Q: What does Boltzmann equation in PET-MAD, on a structure that the potential relaxed and DFT didn't give for orthorhombic TiSn3O8 (space group Cmmm, orthorhombic) (temperature: 300)?
A: The coherence (tunnelling) conductivity normalised to total κL at 300 K (BTE, MLIP force constants) is 2.00 %, the fraction of the scattering of heat-carrying phonons arising from four-phonon (4ph) processes at 300 K in a Boltzmann transport calculation with a machine learning interatomic potential (MLIP) is 4.0 %, the Λ50 at 300 K (phonon BTE, MLIP) is 52.8 nm, the lattice thermal conductivity κa at 300 K (Boltzmann transport, ML potential) is 18.32 W/(m·K), the κph,b (300 K, MLIP + BTE) is 20.29 W/(m·K) and the c-axis lattice thermal conductivity at 300 K from the Boltzmann transport equation with a machine-learned potential is 29.55 W/(m·K).

Q: What does r2SCAN+rVV10 give for cubic SiB4As3 (111) (space group P-43m, cubic)?
A: The surface formation energy is 1.82 J/m^2.

Q: What does HSE06 give for cubic tungsten dinitride (WN2) (space group Fd-3m, cubic)?
A: The calculated energy gap is 1.42 eV.

Task: estimate the r²SCAN result for monoclinic GdAu3O6 (space group C2/c, monoclinic).
Answer: atomic volume 13.8 Å³ per atom

Q: What does r2SCAN+rVV10 give for monoclinic CsGa6Sb7 (110) (space group P21, monoclinic) (remark: may be polar)?
A: The surface formation energy is 0.61 J/m^2.

Q: What does G0W0@r2SCAN give for cubic Ba4Hf3TaO12 (space group Im-3m, cubic)?
A: The band narrowing at EF from r2SCAN to G0W0 is 4 %, the occupied quasiparticle bandwidth from one-shot GW on r2SCAN is 0.45 eV and the G_0W_0(r²SCAN) QP spectral weight Z at the Fermi energy is 0.60.

Task: estimate the GW (G0W0@r2SCAN) result for trigonal B2P2O7F2 (space group P-3, trigonal).
Answer: calculated energy gap 10.61 eV

Q: What does r²SCAN give for CrB-type HfAl?
A: The magnetic moment per atom is 0.00 Bohr magnetons per atom.